DFT-r2SCAN predicts that tetragonal N<sub>2</sub>Sn<sub>2</sub>Sr<sub>3</sub> (I4/mmm) has a shear elastic modulus of 37.0 GPa, a modulus of elasticity in tension of 90.5 GPa, a Poisson coefficient of 0.22, a crystal density of 5.28 g/cm3, a bulk modulus (K) of 53.4 GPa and a universal elastic anisotropy index of 0.15.
r2SCAN+rVV10 predicts that C2PN3Cl4 (Cmcm) has a shear elastic modulus of 5.2 GPa, a modulus of elasticity in tension of 13.7 GPa, a Poisson coefficient of 0.32, a crystal density of 2.09 g/cm3, a bulk modulus (K) of 12.3 GPa and a universal elastic anisotropy index of 4.2.
DFT-r2SCAN predicts that tetragonal Ga<sub>3</sub>Ir<sub>4</sub>MgSr<sub>2</sub> (P-4m2) has a shear elastic modulus of 42.1 GPa, a modulus of elasticity in tension of 113 GPa, a Poisson coefficient of 0.34, a crystal density of 10.2 g/cm3, a bulk modulus (K) of 114 GPa and a universal elastic anisotropy index of 0.22.
DFT-r2SCAN predicts that monoclinic C<sub>2</sub>O<sub>2</sub>Rb (C2/m) has a shear elastic modulus of 8.2 GPa, a modulus of elasticity in tension of 22.0 GPa, a Poisson coefficient of 0.33, a crystal density of 2.87 g/cm3, a bulk modulus (K) of 18.1 GPa and a universal elastic anisotropy index of 3.2.
r2SCAN+U gives MnPtF6 (R-3) a shear elastic modulus of 21.3 GPa, a modulus of elasticity in tension of 51.4 GPa, a Poisson coefficient of 0.21, a crystal density of 5.71 g/cm3, a bulk modulus (K) of 25.7 GPa and a universal elastic anisotropy index of 4.2. In the lab, it shows a density of 5.64 g/cm³ (LiSbF6 type, powder).
DFT-r2SCAN predicts that cubic EuPdSi (P2<sub>1</sub>3) has a shear elastic modulus of 22.1 GPa, a modulus of elasticity in tension of 60.8 GPa, a Poisson coefficient of 0.37, a crystal density of 7.17 g/cm3, a bulk modulus (K) of 80.8 GPa and a universal elastic anisotropy index of 0.95.
DFT-r2SCAN gives triclinic Cl<sub>9</sub>CuNb<sub>3</sub>Rb (P-1) a shear elastic modulus of 13.2 GPa, a modulus of elasticity in tension of 33.7 GPa, a Poisson coefficient of 0.27, a crystal density of 3.80 g/cm3, a bulk modulus (K) of 24.3 GPa and a universal elastic anisotropy index of 0.73.
DFT-r2SCAN predicts that tetragonal CuLa<sub>8</sub>Rh<sub>5</sub> (I-4) has a shear elastic modulus of 15.0 GPa, a modulus of elasticity in tension of 41.4 GPa, a Poisson coefficient of 0.38, a crystal density of 7.63 g/cm3, a bulk modulus (K) of 57.3 GPa and a universal elastic anisotropy index of 0.83.
DFT-r2SCAN gives spinel CdO<sub>4</sub>Rh<sub>2</sub> a shear elastic modulus of 43.9 GPa, a modulus of elasticity in tension of 122 GPa, a Poisson coefficient of 0.39, a crystal density of 7.46 g/cm3, a bulk modulus (K) of 189 GPa and a universal elastic anisotropy index of 0.69.
DFT-r2SCAN gives Ba2Pt6GaSi (R-3m) a shear elastic modulus of 30.5 GPa, a modulus of elasticity in tension of 84.2 GPa, a Poisson coefficient of 0.38, a crystal density of 12 g/cm3, a bulk modulus (K) of 117 GPa and a universal elastic anisotropy index of 1.3.
DFT-r2SCAN gives orthorhombic Au<sub>4</sub>Ba<sub>3</sub>Ga<sub>4</sub> (Immm) a shear elastic modulus of 16.9 GPa, a modulus of elasticity in tension of 45.9 GPa, a Poisson coefficient of 0.36, a crystal density of 8.64 g/cm3, a bulk modulus (K) of 54.5 GPa and a universal elastic anisotropy index of 0.26.
r2SCAN+rVV10 predicts that MgZn2Te3 (Cc) has a shear elastic modulus of 19.7 GPa, a modulus of elasticity in tension of 51.9 GPa, a Poisson coefficient of 0.32, a crystal density of 4.99 g/cm3, a bulk modulus (K) of 47.0 GPa and a universal elastic anisotropy index of 0.75.
DFT-r2SCAN predicts that tetragonal AgBaCoP (P4/nmm) has a shear elastic modulus of 24.6 GPa, a modulus of elasticity in tension of 64.5 GPa, a Poisson coefficient of 0.31, a crystal density of 6.37 g/cm3, a bulk modulus (K) of 56.3 GPa and a universal elastic anisotropy index of 3.0.
DFT-r2SCAN gives tetragonal Ca<sub>2</sub>Cu<sub>4</sub>GaSi<sub>3</sub> (P4mm) a shear elastic modulus of 50.2 GPa, a modulus of elasticity in tension of 128 GPa, a Poisson coefficient of 0.27, a crystal density of 4.94 g/cm3, a bulk modulus (K) of 94.3 GPa and a universal elastic anisotropy index of 0.22.
DFT-r2SCAN gives orthorhombic Nb<sub>6</sub>SbSn (Amm2) a shear elastic modulus of 47.4 GPa, a modulus of elasticity in tension of 130 GPa, a Poisson coefficient of 0.37, a crystal density of 8.85 g/cm3, a bulk modulus (K) of 163 GPa and a universal elastic anisotropy index of 2.6.
DFT-r2SCAN gives tetragonal AlCa<sub>2</sub>Sr (P4/mmm) a shear elastic modulus of 14.9 GPa, a modulus of elasticity in tension of 36.3 GPa, a Poisson coefficient of 0.22, a crystal density of 2.19 g/cm3, a bulk modulus (K) of 21.7 GPa and a universal elastic anisotropy index of 0.35.
DFT-r2SCAN gives monoclinic BaIn<sub>2</sub>O<sub>10</sub>Si<sub>3</sub> (P2<sub>1</sub>/m) a shear elastic modulus of 53.4 GPa, a modulus of elasticity in tension of 140 GPa, a Poisson coefficient of 0.31, a crystal density of 4.97 g/cm3, a bulk modulus (K) of 119 GPa and a universal elastic anisotropy index of 0.48.
DFT-r2SCAN predicts that triclinic F<sub>6</sub>NbZn (P-1) has a shear elastic modulus of 17.9 GPa, a modulus of elasticity in tension of 41.4 GPa, a Poisson coefficient of 0.16, a crystal density of 4.13 g/cm3, a bulk modulus (K) of 15.2 GPa and a universal elastic anisotropy index of 5.4.
DFT-r2SCAN predicts that monoclinic O<sub>9</sub>RuS<sub>3</sub> (Cc) has a shear elastic modulus of 20.0 GPa, a modulus of elasticity in tension of 49.0 GPa, a Poisson coefficient of 0.23, a crystal density of 3.20 g/cm3, a bulk modulus (K) of 29.4 GPa and a universal elastic anisotropy index of 0.71.
r2SCAN+rVV10 gives Ba8RhAu2 (C2/m) a shear elastic modulus of 4.7 GPa, a modulus of elasticity in tension of 12.4 GPa, a Poisson coefficient of 0.32, a crystal density of 4.79 g/cm3, a bulk modulus (K) of 11.6 GPa and a universal elastic anisotropy index of 2.4.
DFT-r2SCAN predicts that tetragonal Ag<sub>4</sub>AuF (P4/mmm) has a shear elastic modulus of 13.8 GPa, a modulus of elasticity in tension of 39.6 GPa, a Poisson coefficient of 0.44, a crystal density of 11.2 g/cm3, a bulk modulus (K) of 110 GPa and a universal elastic anisotropy index of 4.1.
r2SCAN+rVV10 gives BiCuTe2 (Pnma) a shear elastic modulus of 19.0 GPa, a modulus of elasticity in tension of 49.5 GPa, a Poisson coefficient of 0.30, a crystal density of 7.38 g/cm3, a bulk modulus (K) of 41.3 GPa and a universal elastic anisotropy index of 0.36.
DFT-r2SCAN predicts that tetragonal Fe<sub>5</sub>V (P4/mmm) has a shear elastic modulus of 82.0 GPa, a modulus of elasticity in tension of 209 GPa, a Poisson coefficient of 0.28, a crystal density of 7.65 g/cm3, a bulk modulus (K) of 156 GPa and a universal elastic anisotropy index of 0.28.
r2SCAN+rVV10 predicts that monoclinic (C<sub>2</sub>H<sub>10</sub>N<sub>2</sub>)Br<sub>2</sub> (C2/m) has a shear elastic modulus of 8.5 GPa, a modulus of elasticity in tension of 22.3 GPa, a Poisson coefficient of 0.30, a crystal density of 2.20 g/cm3, a bulk modulus (K) of 18.6 GPa and a universal elastic anisotropy index of 1.5.